Calculated properties

Crystal & Space group & Functional & ΔE$_g$(ZPR) [meV] & Zero-point plus thermal correction to the bandgap at room temperature [meV] & dE_g/dT near 300 K [meV/K] \\
\hline
monoclinic KSrSiTe$_3$ & C2/m & PBEsol's harmonic phonons, and in part a learned potential's expansion of a structure that it relaxed and DFT didn't & -110 & -263 & -0.682 \\